Computed values

Compound  Space group  Functional  Magnetic moment [μB/atom]
MnCoYBaO₅  #8  r2SCAN+U  0.17
Ga₄V₂Y  #139  r2SCAN meta-GGA  0.00